formula, space group, method, remark, energy of formation [eV per atom]
YZrTaO₆, "P3̄1c, no. 163", r²SCAN, -, -3.58
SrCaRh₂O₆, "C2/m, no. 12", r²SCAN, -, -1.88
germanium antimonide, "Pmna, no. 53", AM05, doubtful: it includes the strain energy of another functional's geometry, 0.20
Ba₂SrCaS₄, "P2/m, no. 10", r²SCAN, -, -2.41
W₂Mo₅Co, "Pmmm, no. 47", PET-OMat-S (machine-learned potential), -, 0.09
iron mononitride, "I4/mmm, no. 139", PET-OMat-S (machine-learned potential), -, 0.16
Ta₅Pd, "P4/mmm, no. 123", PET-OMAD-S (machine-learned potential), -, -0.10
Hf₄Si₂CN, "P3̄m1, no. 164", GGA-PBEsol, -, -1.05
ordered Ba₀.₂₅Ca₀.₇₅O, "Pm3̄m, no. 221", SevenNet-l3i5 (machine-learned potential), -, -2.66
V₅ReRu₄, "P4/mmm, no. 123", optPBE-vdW, -, -0.26
RbNaMnH₆, "F4̄3m, no. 216", GGA-PBEsol, -, -0.05
In5SbTe9, P31m, SCAN+rVV10, -, -0.25
Cr₄RuIr₄, "Imm2, no. 44", MACE-MPA-0 (machine-learned potential), -, -0.08
LaNb₂Si₂C, "P4/mmm, no. 123", vdW-DF-cx, doubtful: it includes the strain energy of another functional's geometry, -0.65
LiNbSe₃, "R3̄, no. 148", LDA, doubtful: it includes the strain energy of another functional's geometry, -0.81
Mn₂Zn₃Al₃, "Pmmm, no. 47", PET-OMat-S (machine-learned potential), -, -0.14
Re₃S₃SeTe₂, "Cm, no. 8", TM, doubtful: it includes the strain energy of another functional's geometry, -0.21
Sc₅GaTe₄, "I4/m, no. 87", PET-OMat-S (machine-learned potential), -, -1.03
NbRuIr₂, "P4/mmm, no. 123", HSE, doubtful: it includes the strain energy of another functional's geometry, -0.66
Zr3AlP, Cmcm, r²SCAN, -, -0.84
HfIr₆Ge₆, "P6/mmm, no. 191", GGA-PBEsol, -, -0.26
FePd₂Al₃, "P4/mmm, no. 123", AM05, -, -0.71
Rb₂ZnS₂, "Ibam, no. 72", PET-OMAD-S (machine-learned potential), -, -1.08
Cs₂Rb₂KCuAs₂, "R3̄m, no. 166", LDA, doubtful: it includes the strain energy of another functional's geometry, -0.39